First-principles data

reaction Rh(CH2CHCHCH2)(Cp)* → Rh(CH2CHCHCH)(Cp)* + H* on Rh(111) precovered with 1.9 (Cp) per nm², 1.57 nm² surface supercell by optB88-vdW//rev-vdW-DF2 (remark: the same calculation in rev-vdW-DF2 missed its lab check on clean surfaces' barriers; it binds differently on the clean surface) => transition-state destabilisation relative to the clean surface, both energies referenced to the gas (positive = less stable) 1.14 eV
reaction CH₃OH* + F* → CH₃O* + HF* on Mo(321) precovered with 10.8 F per nm², 1.11 nm² surface supercell by r2SCAN+rVV10//rev-vdW-DF2 (remark: the same calculation in rev-vdW-DF2 missed its lab check on clean surfaces' barriers; it binds differently on the clean surface) => transition-state destabilisation relative to the clean surface, both energies referenced to the gas (positive = less stable) 1.14 eV
reaction Ru(hfac)2(CO)2* → Ru(hfac)(CO)2* + hfac* on Ru(0001) precovered with 15.7 Zn per nm², 1.59 nm² cell, hfac: hexafluoroacetylacetonate by RPBE//rev-vdW-DF2 (remark: the clean surface was searched harder than the layer; DFT didn't follow the whole path; it binds differently on the clean surface; the clean surface's value is doubtful) => transition-state destabilisation relative to the clean surface, both energies referenced to the gas (positive = less stable) 1.25 eV
reaction HCOOH* → HCO* + OH* on Ir(211) precovered with 1.6 (Cp) per nm², 1.82 nm² surface supercell by r2SCAN+rVV10//rev-vdW-DF2 (remark: the same calculation in rev-vdW-DF2 missed its lab check on clean surfaces' barriers; the clean surface's cell may differ in width) => transition-state destabilisation relative to the clean surface, both energies referenced to the gas (positive = less stable) 0.00 eV